DFT results

| formula | space group | case | theory | lowest optical phonon frequency at Γ (imaginary shown as negative) [cm⁻¹] |
|---|---|---|---|---|
| Al4In3P4As3 | No. 160 | at 1 GPa | r2SCAN meta-GGA | 34.30 |
| strontium silver silicide SrAgSi3 | No. 107 | +2.4% biaxial strain in the (110) plane | r2SCAN meta-GGA | 83.50 |
| Rb3Cd2Cl7 | I4/mmm | - | optB88-vdW | 21.89 |
| scandium yttrium aluminum nitride Sc3YAl2N6 | No. 164 | - | DFT (PBEsol) | 96.25 |